Simulation summary

1. Ag2MgSnSTe3 [Cc]: HISS V/N 30.8 Å^3/atom
2. anti-CdI2-type dititanium oxide, +0.5% uniaxial strain along [0001]: PBEsol+DMFT largest lasting magnetic moment of any d shell in the paramagnetic regime 0.079 μB, maximum short-time (τ = 0) d-shell moment 1.576 μB, ratio of the quasiparticle effective mass to the band mass 1.223
3. C₄NbSiTa₂ [P3m1]: PET-OMat-S (machine-learned potential) lowest zone-centre optic mode frequency (negative when imaginary) 51.94 cm⁻¹
4. Al₂Mo [I4/mmm], on the lattice of CoAl2: DFT-LDA density of states within about 0.2 eV of the Fermi energy 0.759 states/eV per atom, average v_F 3.471 10⁵ m/s